{"formula": "the reaction AlHBr2* → AlBr2* + H* on W(110)", "xc": "harmonic transition-state theory on rev-vdW-DF2", "remark": "this method missed its lab check on barriers", "200 °C forward rate constant, log10(k/s⁻¹)": 11.6, "300 °C forward rate constant, log10(k/s⁻¹)": 11.9, "400 °C forward rate constant, log10(k/s⁻¹)": 12.2, "log10 of the reactive uptake coefficient per gas-surface collision at T = 300 °C": 0.0}
{"formula": "Ni(CO)2* dissociation into Ni(CO)* and CO* on the Al/Ni-terminated NiAl(110) surface", "xc": "harmonic transition-state theory on RPBE//rev-vdW-DF2", "200 °C forward rate constant, log10(k/s⁻¹)": 7.9, "300 °C forward rate constant, log10(k/s⁻¹)": 8.8, "400 °C forward rate constant, log10(k/s⁻¹)": 9.4, "300 °C reverse rate constant per site at unit coverages, log10(k/s⁻¹)": 10.8}